## intermetallic Ni₂RuAl₄ [No. 160]
MACE-MPA-0 (machine-learned potential) results
shear modulus (Hill average): 53.44 GPa
Young's modulus (Hill average): 141.1 GPa
elastic constant C11: 180.0 GPa
elastic constant C12: 98.32 GPa
elastic constant C13: 86.59 GPa
elastic constant C33: 297.5 GPa

## indium copper scandium oxide (InCuSc₂O₄) [No. 187]
MACE-MPA-0 (machine-learned potential) results
shear modulus (Hill average): 53.02 GPa
Young's modulus (Hill average): 140.3 GPa
elastic constant C11: 219.6 GPa
elastic constant C12: 73.70 GPa
elastic constant C13: 66.73 GPa
elastic constant C33: 359.3 GPa

## CdHg3Te4 [R3m]
GGA-PBEsol results
shear modulus (Hill average): 13.94 GPa
Young's modulus (Hill average): 37.63 GPa
elastic constant C11: 64.84 GPa
elastic constant C12: 32.73 GPa
elastic constant C13: 28.06 GPa
elastic constant C33: 68.63 GPa

## LuOH [No. 166]
GAM results
shear modulus (Hill average): 49.20 GPa
Young's modulus (Hill average): 128.9 GPa
elastic constant C11: 202.7 GPa
elastic constant C12: 90.77 GPa
elastic constant C13: 69.85 GPa

## sodium indium gallium selenide (Na₂InGaSe₄) [No. 38]
MACE-MPA-0 (machine-learned potential) results
shear modulus (Hill average): 6.16 GPa
Young's modulus (Hill average): 17.36 GPa
Poisson's ratio (Hill average): 0.409
longitudinal speed of sound in a polycrystal: 3.226 km/s
transverse speed of sound in a polycrystal: 1.265 km/s
elastic Debye temperature: 138.2 K

## PbSrPBr [R3m], on the lattice of BaSrPBr
PET-OMat-S (machine-learned potential) results
shear modulus (Hill average): 7.45 GPa
Young's modulus (Hill average): 17.45 GPa
elastic constant C11: 35.09 GPa
elastic constant C12: 6.95 GPa
elastic constant C13: 3.51 GPa
elastic constant C33: 6.54 GPa

## rubidium sodium iron bromide (Rb₂NaFeBr₆) [No. 225], in the Cs₂NaFeBr₆ lattice
PET-OMat-S (machine-learned potential) results
shear modulus (Hill average): 7.23 GPa
Young's modulus (Hill average): 18.82 GPa
elastic constant C11: 26.69 GPa
elastic constant C12: 10.43 GPa
elastic constant C44: 6.68 GPa
Poisson's ratio (Hill average): 0.302

## LaMnNP [P4/nmm]
DFT-LDA results
remark: doubtful
shear modulus (Hill average): 94.19 GPa
Young's modulus (Hill average): 241.7 GPa
elastic constant C11: 299.1 GPa
elastic constant C12: 126.2 GPa
elastic constant C13: 121.0 GPa
elastic constant C33: 339.6 GPa

## Hg₂Cd₂SeTe₃ [No. 8]
Stillinger-Weber (force field) results
shear modulus (Hill average): 18.43 GPa
Young's modulus (Hill average): 48.62 GPa
highest zone-centre vibration of the computed cell: 222.5 cm⁻¹
energy relative to the Amm2 order: 0.341 meV/atom
Poisson's ratio (Hill average): 0.319
longitudinal speed of sound in a polycrystal: 3.148 km/s

## intermetallic WCu₇ [No. 225]
GFN1-xTB (tight binding) results
shear modulus (Hill average): 23.47 GPa
Young's modulus (Hill average): 64.61 GPa
elastic constant C11: 104.6 GPa
elastic constant C12: 78.27 GPa
elastic constant C44: 34.56 GPa
Poisson's ratio (Hill average): 0.376

## intermetallic MoMnRuZn [No. 216]
MACE-MPA-0 (machine-learned potential) results
shear modulus (Hill average): 63.19 GPa
Young's modulus (Hill average): 171.2 GPa
elastic constant C11: 235.2 GPa
elastic constant C12: 176.8 GPa
elastic constant C44: 105.2 GPa
Poisson's ratio (Hill average): 0.355

## Sr4N2FCl [R-3m]
PET-MAD-S 1.6 (machine-learned potential) results
shear modulus (Hill average): 31.45 GPa
Young's modulus (Hill average): 78.17 GPa
elastic constant C11: 109.4 GPa
elastic constant C12: 28.99 GPa
elastic constant C13: 31.14 GPa
elastic constant C33: 66.03 GPa

## CdAg₂SiSTe₃ [No. 8]
PET-MAD-S 1.6 (machine-learned potential) results
shear modulus (Hill average): 14.13 GPa
Young's modulus (Hill average): 38.38 GPa
Poisson's ratio (Hill average): 0.358
longitudinal speed of sound in a polycrystal: 3.398 km/s
transverse speed of sound in a polycrystal: 1.599 km/s
elastic Debye temperature: 174.5 K

## intermetallic MnCo₂Pt₉ [No. 123]
MACE-MPA-0 (machine-learned potential) results
shear modulus (Hill average): 90.46 GPa
Young's modulus (Hill average): 241.3 GPa
elastic constant C11: 329.5 GPa
elastic constant C12: 200.8 GPa
elastic constant C13: 197.9 GPa
elastic constant C33: 325.4 GPa

## intermetallic LiNbIrAl [No. 111]
PET-OMat-S (machine-learned potential) results
shear modulus (Hill average): 79.07 GPa
Young's modulus (Hill average): 202.8 GPa
highest zone-centre vibration of the computed cell: 470.2 cm⁻¹
energy relative to the F-43m order: 133.4 meV/atom
Poisson's ratio (Hill average): 0.282
longitudinal speed of sound in a polycrystal: 5.426 km/s

## In₃CuAs₂S₂ [No. 115]
BEEF-vdW results
shear modulus (Hill average): 22.59 GPa
Young's modulus (Hill average): 58.98 GPa
elastic constant C11: 90.81 GPa
elastic constant C12: 24.49 GPa
elastic constant C13: 40.54 GPa
elastic constant C33: 63.94 GPa

## calcium nickel oxide (CaNiO) [No. 131], in the CaNiN lattice
GGA-PBEsol results
shear modulus (Hill average): 50.70 GPa
Young's modulus (Hill average): 131.3 GPa
elastic constant C11: 321.5 GPa
elastic constant C12: 65.67 GPa
elastic constant C33: 122.6 GPa
elastic constant C44: 34.44 GPa

## SrCaTiO4 [Cmcm], on the lattice of SrCaGeO4
r²SCAN results
shear modulus (Hill average): 93.96 GPa
Young's modulus (Hill average): 241.0 GPa
Poisson's ratio (Hill average): 0.283
longitudinal speed of sound in a polycrystal: 8.225 km/s
transverse speed of sound in a polycrystal: 4.527 km/s

## Mg5Pd4Ni [P4/mmm]
MACE-MPA-0 (machine-learned potential) results
remark: doubtful: it relaxed to a cell whose proportions differ from the given one's by over 8%
shear modulus (Hill average): 35.26 GPa
Young's modulus (Hill average): 93.22 GPa
elastic constant C11: 110.2 GPa
elastic constant C12: 75.77 GPa
elastic constant C13: 75.98 GPa
elastic constant C33: 108.7 GPa

## cubic perovskite BaRuO3 [Pm-3m], at 12 GPa
GGA-PBEsol results
remark: doubtful
shear modulus (Hill average): 103.7 GPa
Young's modulus (Hill average): 271.7 GPa
elastic constant C11: 382.0 GPa
elastic constant C12: 166.1 GPa
elastic constant C44: 101.0 GPa
Poisson's ratio (Hill average): 0.310

## Ba2MnZnO2SeS [P3m1]
MACE-MPA-0 (machine-learned potential) results
shear modulus (Hill average): 23.09 GPa
Young's modulus (Hill average): 60.13 GPa
elastic constant C11: 86.03 GPa
elastic constant C12: 43.35 GPa
elastic constant C13: 32.72 GPa
elastic constant C33: 70.91 GPa

## scandium aluminum gallium nitride (ScAl₂Ga₂N₅) [No. 119]
MACE-MPA-0+D3(BJ) (machine-learned potential) results
shear modulus (Hill average): 74.85 GPa
Young's modulus (Hill average): 195.6 GPa
elastic constant C11: 331.3 GPa
elastic constant C12: 45.71 GPa
elastic constant C13: 139.5 GPa
elastic constant C33: 210.0 GPa

## magnesium nickel palladium germanide (Mg₄NiPdGe₂) [No. 187]
PET-OMat-S (machine-learned potential) results
shear modulus (Hill average): 45.34 GPa
Young's modulus (Hill average): 113.2 GPa
elastic constant C11: 161.3 GPa
elastic constant C12: 73.21 GPa
elastic constant C13: 31.70 GPa
elastic constant C33: 107.7 GPa

## NaAlS2 [I-42d]
PET-OMat-S (machine-learned potential) results
shear modulus (Hill average): 12.70 GPa
Young's modulus (Hill average): 34.20 GPa
elastic constant C11: 75.62 GPa
elastic constant C12: 26.67 GPa
elastic constant C13: 33.23 GPa
elastic constant C33: 33.06 GPa

## Al₂In₃PSb₄ [No. 5]
MACE-MPA-0+D3(BJ) (machine-learned potential) results
shear modulus (Hill average): 21.51 GPa
Young's modulus (Hill average): 57.04 GPa
Poisson's ratio (Hill average): 0.326
Vickers hardness (empirical estimate): 3.248 GPa
longitudinal speed of sound in a polycrystal: 4.046 km/s
transverse speed of sound in a polycrystal: 2.057 km/s

## intermetallic Ti₂Ni₄InGa [No. 123]
PET-OMat-S (machine-learned potential) results
shear modulus (Hill average): 38.21 GPa
Young's modulus (Hill average): 105.3 GPa
elastic constant C11: 194.3 GPa
elastic constant C12: 111.3 GPa
elastic constant C13: 129.7 GPa
elastic constant C33: 170.9 GPa

## intermetallic CrHfPt₆ [No. 123]
PET-OMat-S (machine-learned potential) results
shear modulus (Hill average): 90.06 GPa
Young's modulus (Hill average): 237.3 GPa
elastic constant C11: 295.8 GPa
elastic constant C12: 183.4 GPa
elastic constant C13: 170.8 GPa
elastic constant C33: 307.4 GPa

## rubidium yttrium bismuth sulfide (Rb₂YBiS₄) [No. 10]
PET-OMAD-S (machine-learned potential) results
shear modulus (Hill average): 25.42 GPa
Young's modulus (Hill average): 63.63 GPa
Poisson's ratio (Hill average): 0.252
longitudinal speed of sound in a polycrystal: 4.099 km/s
transverse speed of sound in a polycrystal: 2.361 km/s
elastic Debye temperature: 259.6 K

## rock-salt KCl [No. 225]
vdW-DF2 results
shear modulus (Hill average): 11.98 GPa
Young's modulus (Hill average): 30.62 GPa
elastic constant C11: 53.73 GPa
elastic constant C12: 7.53 GPa
elastic constant C44: 7.47 GPa
measured: shear modulus = 10.2 GPa (polycrystal, 99% dense), Young's modulus = 24.25 GPa (NaCl structure, polycrystal, 298 K, Voigt-Reuss-Hill average of single-crystal constants, from single-crystal elastic constants), C11 = 38.8 GPa (single crystal), C12 = 7 GPa (NaCl structure, 298 K, adiabatic), C44 = 6.25 GPa (single crystal, 293 K, ultrasonic)

## Gd3TiO [P-4m2], on the lattice of Gd3ZrO
r²SCAN results
remark: doubtful
shear modulus (Hill average): 34.65 GPa
Young's modulus (Hill average): 87.58 GPa
elastic constant C11: 85.35 GPa
elastic constant C12: 47.78 GPa
elastic constant C13: 47.85 GPa
elastic constant C33: 99.86 GPa

## Ga2InAs2Sb [P3m1]
r²SCAN results
remark: doubtful: differences from other cells or methods may come from unequal k-meshes, smearings or other settings
shear modulus (Hill average): 33.45 GPa
Young's modulus (Hill average): 84.13 GPa
elastic constant C11: 104.2 GPa
elastic constant C12: 37.04 GPa
elastic constant C13: 26.92 GPa
elastic constant C33: 131.0 GPa

## intermetallic Ti₈MoWIr₆ [No. 139]
MACE-MPA-0 (machine-learned potential) results
shear modulus (Hill average): 39.96 GPa
Young's modulus (Hill average): 112.3 GPa
elastic constant C11: 274.5 GPa
elastic constant C12: 133.3 GPa
elastic constant C13: 165.5 GPa
elastic constant C33: 319.6 GPa